Computed values

formula; space group; system; method; remark; largest atomic spin magnetic moment [Bohr magnetons]
Sr2HfMnO6; P4/mmm; +2.4% biaxial strain in the (001) plane; RPBE; not the ground state; 2.829